Within PBEsol ΔSCF on r²SCAN geometries, Se on the N site in wurtzite AlN (P6₃mc) (charge +1, atom: Al with 3 N at 1.86 Å and 1 Se at 2.34 Å, 2.3 Å from the defect) (remark: such values missed their lab check, which had only other elements) is found to have an Al 2p core-level shift relative to the perfect crystal of 0.63 eV. Within r²SCAN+rVV10 with PBEsol's Born charges and ε∞, a SrTiO₃/CaZrO₃ superlattice (perovskite structure, (111) orientation) (3 and 1 cation planes in turn, stress-free, space group R3, pseudocubic axes a ≤ b ≤ c, single domain at 0 K and fixed strain) (remark: this method missed its lab check; the cell is polar, so this may be a frozen ferroelectric's response; omits the quantum motion that keeps real SrTiO3 non-polar) is found to have a static relative permittivity ε_r (lowest principal value) of 66.2, an intermediate principal static relative permittivity of 75.2 and a largest principal zero-frequency dielectric constant of 75.7. A C atom (in C12H33HfN4; bonded to 3 H and C; C-C 1.53 Å; one of 3 alike) of reacted Hf(NEtMe)4 (turned into C12H33HfN4 (with H from the slab, on O)) on α-quartz SiO₂(0001) with a geminal silanol density of 9.7 nm⁻² (coverage 0.70 per nm²) was studied in PBEsol ΔSCF on r²SCAN+rVV10 geometries (remark: its lab check passed, but had no case like this; other products may be lower), where its BE(C 1s) relative to E_vac of the surface prior to adsorption (single-line experimental calibration) equals 290.02 eV. the ZrBr₂ + O⁺ + 2e⁻ channel in the electron ionization of gas-phase ZrOBr₂ was studied in PBE0-D3(BJ)//ωB97X-D3(BJ) (remark: not checked against measurements), where its thermochemical threshold at 0 K equals 21.22 eV. Within transition-state theory on rev-vdW-DF2//r²SCAN+rVV10, the reaction SiH2Cl2(g) + H* → SiH2Cl* + HCl(g) (exchange with a surface group; the two bonds swap partners) at a surface C atom on hydrogen-terminated 4H-SiC(000-1) surface (0.98 nm² cell) (remark: not checked against measurements) is found to have a base-10 logarithm of the forward reaction rate (s⁻¹ per vacant site) for the gaseous reactant at 1 Torr and 1100 °C of -5.9, a base-10 logarithm of the forward reaction rate (s⁻¹ per vacant site) for the gaseous reactant at 1 Torr and 1350 °C of -4.6 and a base-10 logarithm of the forward reaction rate (s⁻¹ per vacant site) for the gaseous reactant at 1 Torr and 1600 °C of -3.7. Within r²SCAN+rVV10//rev-vdW-DF2, the decomposition of adsorbed Mo((CH₃)₃CN) to an adsorbed Mo atom and adsorbed (CH₃)₃CN on the Si-terminated (110) surface of Mo₃Si (remark: the same calculation in rev-vdW-DF2 missed its lab check) is found to have a forward barrier E_a,fwd, referenced to the adsorbed reactant of 1.28 eV. Within ωB97M-V//ωB97X-D3(BJ), gaseous Se(vinyl)2 (name: divinylselenium) (remark: not checked against measurements; the ion is at best metastable) is found to have an adiabatic electron affinity (AEA) of -0.73 eV and an anion vertical electron detachment energy (VEDE) of 0.99 eV. Within rev-vdW-DF2 on r²SCAN+rVV10 geometries, the reaction Se-Se + HF → Se-F + H-Se of one molecule with one Se-Se bond in GeSe₂ in the amorphous state (at one 2.36 Å bond picked as typical, with the attacked Se bonded to 1 Se and 1 Ge, and the leaving Se to 1 Ge and 1 Se at an angle of 98° to the bond) (remark: not checked against measurements; a learned potential made the glass) is found to have a relative energy ΔE of the reactant complex (free gas + empty glass = 0) of -0.35 eV. Within ωB97X-D3(BJ), the transition state of the gas-phase oxidative addition Ru(cymene) + H2O → RuH(cymene)(OH) (triplet path; cymene: p-cymene) is found to have a length of the breaking O–H bond of 1.42 Å, a Mayer bond order for the O-H bond being cleaved of 0.34, an interatomic distance R(Ru-O) of the incipient bond of 2.09 Å, a MBO(Ru···O) for the bond being formed of 0.55, an interatomic distance R(Ru-H) of the incipient bond of 1.64 Å and a MBO(Ru···H) for the bond being formed of 0.61. The etch step (*Si)GeBr3 + HCl(g) → *SiH + GeBr3Cl(g) (HCl breaking the last Ge-Si back bond) on Si(111), with one H on each top Si atom (1.15 nm² cell) was studied in RPBE//r²SCAN+rVV10 (remark: r2SCAN+rVV10 missed its lab check on barriers), where its ΔE‡ relative to the adsorbed reactants equals 2.50 eV, its saddle-point energy relative to the separated-reactant asymptote equals 2.53 eV, its transition-state energy relative to the adsorbed products equals 2.88 eV and its overall energy barrier (largest increase from any state to a subsequent one, including desorption) equals 2.53 eV. Within RPBE + a wind-force scattering model, the migration of a lattice Re atom into a neighboring V_Re site in Re₂Al (I4/mmm) (2.62 Å jump with fractional vector -0.5, 0.5, -0.16) (remark: the same calculation in r2SCAN missed its lab check; not relaxed in its magnetic state; its sign is often wrong in transition metals) is found to have a wind effective charge–resistivity product K for current along the hop direction (negative if the atom is pushed with the electrons) of -288 μΩ cm. Al(C₂H₅)₂F* dissociation into Al(C₂H₅)F* and C₂H₅* on the IrAl(110) surface was studied in non-spin-polarized r²SCAN+rVV10//rev-vdW-DF2 (remark: the same calculation in rev-vdW-DF2 missed its lab check; these minima needn't be the lowest), where its forward reaction barrier relative to the local minimum directly before the TS equals 0.103 eV and its reverse activation energy relative to the adjacent product-side local minimum equals -0.010 eV. the non-polar Pbcn phase of Hf₀.₅Zr₀.₅O₂ with 3.12% of the cations replaced by Y and 3.12% by Ta (stress-free, one quasi-random Hf15Zr15YTaO64 cell) was studied in r²SCAN+rVV10 (remark: not checked against measurements), where its energy difference from the polar Pca2_1 phase, E − E(Pca2_1) equals 81.7 meV per formula unit. Within r²SCAN + spin-orbit coupling, SrTl (Pm-3m) (r2SCAN structure) is found to have a ballistic conductance per unit area across the (001) plane of 0.408 ×10¹⁵ S/m², a ballistic conductance per unit area across the (110) plane of 0.499 ×10¹⁵ S/m² and a ballistic conductance per unit area across the (111) plane of 0.545 ×10¹⁵ S/m². Within harmonic transition-state theory on rev-vdW-DF2, the reaction Ti(N(CH3)2)* → Ti(CH3NCH2)* + H* on Si-terminated C54-TiSi2(111) (remark: this method missed its lab check on barriers; the barrier may be too low, as DFT didn't follow the whole path) is found to have a log10 of the forward rate coefficient in s⁻¹ at 200 °C of 2.8, a log10 of the forward rate coefficient in s⁻¹ at 300 °C of 4.5, a log10 of the forward rate coefficient in s⁻¹ at 400 °C of 5.7 and a log10(k_rev/s⁻¹) at 300 °C, per site at unit coverages of 8.8. Within DD-PBE0, hydrogen interstitial defect in amorphous In-Ga-Zn oxide of metal composition In:Ga:Zn = 5:1:3 (mean over samples) (remark: a learned potential made the glass; not checked against measurements; some of its traps are shallow in r2SCAN, and may ionise in a larger cell) is found to have an E_CBM − ε(+1/-1), each charge state in its own ground-state site of -0.63 eV. Au on the Si site in zinc-blende Ge₀.₅Si₀.₅ was studied in hybrid DFT (HSE06), where its maximum stable charge state, q_max equals 1 e and its minimum stable charge q_min equals -1 e. Within RPBE, diffusive transport of boron along the Σ3[1-10](111) symmetric tilt GB in molybdenum (bcc) (remark: the same calculation in r2SCAN missed its lab check) is found to have an energy change on segregation from the lowest-energy site in bulk Mo (negative if energetically favourable) of -2.52 eV. Within hybrid DFT (HSE06), O-deficient site (V_O) with 2 Cl added, close to the a-Al₂O₃/a-InGaZnO₄ interface (0.6 Å into the amorphous Al2O3 from interface 1) (remark: one site in one model) is found to have a M_tot (spin) for charge state +2 of 0.00 Bohr magnetons. the aqueous cleavage of the Ge-O bond of Ge(GeH3)3-OGeH3 (a cluster model of germanium's native oxide) by water (3 further explicit waters, in pure water, direct path with no adduct) was studied in PBE0-D3(BJ)/SMD//B3LYP-D4 (remark: this method missed its lab check), where its relative Gibbs energy of the pre-reactive complex (25 °C, separated reactants as zero) equals 6.9 kJ mol⁻¹, its Gibbs free energy of the transition state (Ge–O formation, Ge–O cleavage and 4 H transfers) relative to the separated reactants at 25 °C equals 100.8 kJ mol⁻¹ and its G(product complex) − G(separated reactants) at 25 °C equals 16.1 kJ mol⁻¹. Within ωB97M-V//r²SCAN+rVV10, the reaction Al(hfac)* + 2 F* → Al vacancy + AlF2(hfac)(g) at a top Al atom (originally bonded to 3 F and 3 O) on fluorinated α-Al2O3(0001), with 10.2 F per nm² (in a rebuilt form of the surface, 1.37 nm² cell) (remark: not checked against measurements; the starting site has a lower form; the surface has many rebuilt forms, and lower ones may exist) is found to have an energy cost of releasing the etch product from the surface into the gas phase of 4.86 eV. an O vacancy close to the interface of a HfO₂/SiO₂ gate stack on Si₀.₇₅Ge₀.₂₅(001) biaxially strained to match Si (1.2 Å into the amorphous SiO2 from interface 1, the upper (001) face of Si0.75Ge0.25 against SiO2, total charge +1, reaction: among the atoms of Si-H-Si, a step that breaks Si-H and forms O-H) was studied in HISS + transition-state theory with a kT/h prefactor (remark: one path at one site in one model; a more direct path may be much lower; the products have a lower arrangement; not checked against measurements), where its log10 k_−1 (k_−1 in s⁻¹, reverse step, ZPE-corrected) at 125 °C equals -1.3 and its log10 k_−1 (k_−1 in s⁻¹, reverse step, ZPE-corrected) at 400 °C equals 4.7. Within HSE06 on r²SCAN geometries, a Zn atom (bonded to 4 O; 3.42 Å from the defect) at interstitial H (charge -1; as H on metal; nearest metals Ga at 1.6 Å, Zn at 1.8 Å, Zn at 2.8 Å, Ga at 2.9 Å and Ga at 2.9 Å) in amorphous Ga-Zn oxide (Ga:Zn = 1:2) (remark: such values missed their lab check; a learned potential made the glass; usually not the lowest form at this charge) is found to have a ⁶⁷Zn NMR quadrupolar coupling parameter C_Q of -16.9 MHz. Within r²SCAN+rVV10, the removal of one surface atom as PF3(g) on F adsorbed on clean InP(110), coverage 10.9 nm⁻² (1.47 nm² cell) (remark: not checked against measurements; a rebuilt layer, which a real surface needn't reach; an upper bound) is found to have an E_removal (easiest site found, any ligands from the surface) of 1.77 eV.